Computed values

- Ca2MgWN4 in Pmn21: TASK calculated direct band gap 3.917 eV